DFT results

The recoil ejection of Cl from the surface of (2×1)-reconstructed Si(100) surface with one H per dimer atom, of which 0.8 per nm² are then replaced with Cl (single recoil event of 5.013 eV, outermost Cl knocked outward at 0° to the surface normal, 1 Cl-Si bond to the substrate, 1.18 nm² supercell at 0 K) was studied in r2SCAN molecular dynamics, where its maximum restoring force on the Cl atom equals 2.50 eV/Å, its Cl rise at F_max equals 0.60 Å, its θ_exit (from the surface normal, as the Cl comes clear) equals 20 deg, its lateral translational energy of Cl upon detachment from the surface equals 0.08 eV, its slab kinetic energy as the Cl atom clears the surface equals 0.28 eV and its maximum atomic displacement in the slab as the Cl atom clears the surface equals 0.29 Å.